DFT results

Si0.5Ge0.5(100)-(2×1):H with one H per dimer atom, surface Ge atom (bonded to H and 2 Ge, and to Zn of the adsorbate; 0.1 Å above the adsorbate-free surface's top heavy atom) beside reacted ZnMe2 (split into CH3Zn (on Ge) and CH3 (on Si)), at a coverage of 0.82/nm² by r²SCAN+rVV10 (remark: one random arrangement of the alloy; other products may be lower) → bonded Ge–H distance 1.55 Å, length of the Ge–Ge bond 2.45 Å, germanium–zinc bond distance to the adsorbate 2.36 Å
dimerized Ge(100) (2×1) fully covered by OH/H pairs, one per dimer, with the OH groups in line along one side of the row, surface Ge atom (bonded to H and 2 Ge, and to F of the adsorbate; 1.5 Å below the adsorbate-free surface's top heavy atom) beside reacted XeF2 (split into Xe (with no bond to the surface) and 2 × F (on Ge)), at a coverage of 0.78/nm² by r²SCAN+rVV10 (remark: other products may be lower) → bonded Ge–H distance 1.52 Å, d_min(Ge–Ge) 2.44 Å, largest bond length d(Ge–Ge) 2.45 Å, germanium–fluorine bond distance to the adsorbate 1.82 Å